With r2SCAN+rVV10, we obtain for half-Heusler titanium nickel tin a ΔEf of -0.59 eV per atom.
With DFT-PBEsol, we obtain for Ca3IrZn2 [Pnma] a ΔEf of -0.31 eV per atom.
With DFT-HSE06, we obtain for monoclinic Cd7 Cu16 Hg1 S32 Si8 [Cm] a ΔEf of -0.64 eV per atom.
With DFT-r2SCAN, we obtain for orthorhombic Al3 Ir2 [Immm] a ΔEf of -0.90 eV per atom.
Calculations on rhombohedral barium zirconium borate [R3̄] with DFT-HSE06 yield a ΔEf of -3.07 eV per atom.
With r2SCAN+rVV10, we obtain for tetragonal Bi2 S1 Sr4 [I4/mmm] a ΔEf of -1.43 eV per atom.
With DFT-r2SCAN, we obtain for cubic Ca1 Cu4 Mg1 [F4̄3m] a ΔEf of -0.12 eV per atom.
Calculations on rhombohedral Ca1 Li4 P2 [R3̄m] with DFT-r2SCAN yield a ΔEf of -0.97 eV per atom.
With optB86b-vdW, we obtain for ZrW2O8 [P-3m1] a ΔEf of -2.58 eV per atom.
With DFT-r2SCAN, we obtain for hexagonal As2 Ge1 Hf3 Os3 [P6̄2m] a ΔEf of -0.67 eV per atom.
With rev-vdW-DF2, we obtain for cubic F64 Si15 W1 [P4̄3m] a ΔEf of -3.12 eV per atom.
Calculations on melilite-type Y₂Be₂GeO₇ with DFT-r2SCAN yield a ΔEf of -3.12 eV per atom.
With r2SCAN0, we obtain for triclinic Ni1 O16 Sr1 Zr7 [P1] a ΔEf of -3.56 eV per atom.
With DFT-r2SCAN, we obtain for Sr3Co2O7 [Ccce] a ΔEf of -2.15 eV per atom.
Calculations on monoclinic As7 Lu1 S48 Sb24 [Cm] with r2SCAN+D4 yield a ΔEf of -0.33 eV per atom.
Calculations on tetragonal Cu1 Hf5 Re4 [P4/mmm] with DFT-r2SCAN yield a ΔEf of -0.33 eV per atom.